Simulation summary

AgTiSnS$_4$ in #74, under uniaxial strain of -1% in the [001] direction
functional: PBEsol
mean atomic volume: 21 Å^3/atom

B2 CoFe, +4.5% biaxial strain in (110), no Poisson relaxation
functional: PBEsol
electronic density of states near the Fermi level (within about 0.2 eV): 0.783 states/eV per atom
Fermi-surface average of v$_F$: 3.669 10⁵ m/s
spin polarization near E$_F$: -60.75 %
maximum atom-resolved spin moment: 2.810 μB
magnetocrystalline anisotropy energy (positive for an easy axis): -0.033 meV/atom
magnetocrystalline anisotropy constant K (K > 0 for an easy axis): -0.443 MJ/m³
measured: unstrained Fe0.5Co0.5 (alloy): magnetic anisotropy constant = -0.0068 MJ/m³ (293 K, K1); unstrained CoFe (Pm-3m): ordered moment = 2.8 μB (for Fe, ordered alloy, approximate, neutron diffraction and magnetization)